First-principles data

adsorbed CH₂CNH on Al-terminated NiAl(100)
functional: rev-vdW-DF2
ΔZPE_ads: 0.1 eV
net QTAIM charge on the adsorbate: -1.65 e
adsorption-induced work function change at a coverage of one adsorbate per 1.0 nm²: -0.25 eV
highest harmonic vibrational frequency of the adsorbate: 3286 1/cm

Al(CH₃)₃ on η2-CuAl(001), Al/Cu termination, axes chosen so that b < c < a
functional: rev-vdW-DF2
ΔZPE_ads: 0.03 eV
net QTAIM charge on the adsorbate: -0.28 e
adsorption-induced work function change at a coverage of one adsorbate per 1.23 nm²: -0.27 eV
highest harmonic vibrational frequency of the adsorbate: 3009 1/cm

CH2NH adsorbed on Al-terminated Ni2Al3(10-11)
functional: rev-vdW-DF2
ΔZPE_ads: 0.06 eV
net QTAIM charge on the adsorbate: -1.55 e
adsorption-induced work function change at a coverage of one adsorbate per 1.21 nm²: -0.18 eV
highest harmonic vibrational frequency of the adsorbate: 3318 1/cm

SiF₂ adsorbed on the (110) facet of tetragonal-phase MoSi₂ terminated by molybdenum and silicon
functional: rev-vdW-DF2
ΔZPE_ads: 0.05 eV
net QTAIM charge on the adsorbate: -0.10 e
adsorption-induced work function change at a coverage of one adsorbate per 1.25 nm²: 0.35 eV
highest harmonic vibrational frequency of the adsorbate: 833 1/cm

AlH2Cp adsorbed on Al/Ru-terminated RuAl(110)
functional: rev-vdW-DF2
remark: an adsorbate's ring lies on the surface, and has nearly left its metal
ΔZPE_ads: -0.04 eV
net QTAIM charge on the adsorbate: -0.03 e
adsorption-induced work function change at a coverage of one adsorbate per 1.01 nm²: -0.82 eV
highest harmonic vibrational frequency of the adsorbate: 3080 1/cm

Al(CH3CH(CH2)CH3)F2 adsorbed on Al-terminated D023-ZrAl3(110)
functional: rev-vdW-DF2
ΔZPE_ads: -0.02 eV
net QTAIM charge on the adsorbate: -1.11 e
adsorption-induced work function change at a coverage of one adsorbate per 1.47 nm²: 0.00 eV
highest harmonic vibrational frequency of the adsorbate: 3003 1/cm

Co/Si-terminated CoSi₂(110) with adsorbed SiF₃I
functional: rev-vdW-DF2
ΔZPE_ads: 0.01 eV
net QTAIM charge on the adsorbate: 0.04 e
adsorption-induced work function change at a coverage of one adsorbate per 1.21 nm²: -0.28 eV
highest harmonic vibrational frequency of the adsorbate: 951 1/cm

cyclo[CH₂CH₂CH₂CH₂CH₂CH₂CH₂CH₂]/θ-CuAl₂(101), Al/Cu termination
functional: rev-vdW-DF2
ΔZPE_ads: -0.01 eV
net QTAIM charge on the adsorbate: -0.11 e
adsorption-induced work function change at a coverage of one adsorbate per 1.41 nm²: -0.16 eV
highest harmonic vibrational frequency of the adsorbate: 2975 1/cm